crystal  case  functional  remark  result
Hf dopant on the Zr site at the 180° (010) domain wall in orthorhombic Pca2_1 Hf<sub>0.5</sub>Zr<sub>0.5</sub>O<sub>2</sub>  wall propagation with O ions staying in their original cation tetrahedra, tetragonal pattern conserved, in-register polar layers, layer-by-layer cation alternation along the c axis, defect in charge state 0 at (0.5, 0, 0.5) of the nonpolar parent phase's cell, 1 defect per 53 Å² of domain wall  LDA on r²SCAN+rVV10 geometries  not checked against measurements  barrier for the wall to step through the defect (easier direction) 0.105 eV; barrier for the wall to step through the defect (harder direction) 0.138 eV; highest overall climb for the wall to pass the defect (easier direction) 0.137 eV; highest overall climb for the wall to pass the defect (harder direction) 0.138 eV; barrier for the same area of wall without the defect 0.080 eV
La in place of Hf paired with a vacancy of O at the 180° domain wall on (010) in polar orthorhombic (Pca21) Hf0.5Zr0.5O2  with the tetragonal pattern kept and the polar layers in register, cations ordered in planes that alternate along c, charge +1, defect at (0, 0, 0) and (0.25, -0.25, 0.25) of the non-polar parent's cell, 3-fold O site, one defect per 53 Å² of wall, wall moving with oxygen staying in its cation tetrahedron  r²SCAN on r²SCAN+rVV10 geometries  not checked against measurements; the defect changes its form as the wall passes; a layer can be half reversed, so the wall's places are only nominal; the defect's form is only metastable; the wall slides freely from some places; uncorrected for its images' field, which can attract the wall  barrier for the wall to step through the defect (easier direction) 0.019 eV; barrier for the wall to step through the defect (harder direction) 1.396 eV
N vacancy at the 180° domain wall on (11-20) in wurtzite AlN  armchair inversion domain boundary, defect charge state +1, one defect per 107 Å² of wall area, wall kept planar as it moves  LDA on r²SCAN+rVV10 geometries  not checked against measurements; uncorrected for its images' field, which can attract the wall  barrier for the wall to step through the defect (easier direction) 1.735 eV; barrier for the wall to step through the defect (harder direction) 1.735 eV; highest overall climb for the wall to pass the defect (easier direction) 2.172 eV; highest overall climb for the wall to pass the defect (harder direction) 2.188 eV
Fe in place of Ti at the 180° domain wall on (100) in tetragonal PbTiO3  with a and b clamped to SrTiO3, charge -1, defect at (0.5, 0.5, 0.5) of the non-polar parent's cell, one defect per 65 Å² of wall, wall moving held flat  HSE06 on r²SCAN+rVV10 geometries  not checked against measurements; uncorrected for its images' field, which can attract the wall; may not be converged with the cell's length  barrier for the wall to step through the defect (easier direction) 0.270 eV; barrier for the wall to step through the defect (harder direction) 0.272 eV; highest overall climb for the wall to pass the defect (easier direction) 0.479 eV; highest overall climb for the wall to pass the defect (harder direction) 0.481 eV
Hf in place of Al at the 180° domain wall on (10-10) in wurtzite AlN  the zigzag inversion boundary IDB*, at -2% biaxial strain across the polar axis, charge +1, one defect per 92 Å² of wall, wall moving held flat  r²SCAN+rVV10  not checked against measurements; uncorrected for its images' field, which can attract the wall  barrier for the wall to step through the defect (easier direction) 3.503 eV; barrier for the wall to step through the defect (harder direction) 3.635 eV; highest overall climb for the wall to pass the defect (easier direction) 3.883 eV; highest overall climb for the wall to pass the defect (harder direction) 3.885 eV
Gd in place of Hf at the 180° domain wall on (010) in polar orthorhombic (Pca21) HfO2  with the tetragonal pattern reversed and the polar layers in register, which is locally Pbca, charge -1, defect at (0, 0, 0) of the non-polar parent's cell, one defect per 53 Å² of wall, wall moving with oxygen crossing the cation plane  PBEsol on r²SCAN+rVV10 geometries  not checked against measurements; uncorrected for its images' field, which can attract the wall  barrier for the wall to step through the defect (easier direction) 0.862 eV; barrier for the wall to step through the defect (harder direction) 0.914 eV; highest overall climb for the wall to pass the defect (easier direction) 0.890 eV; highest overall climb for the wall to pass the defect (harder direction) 0.938 eV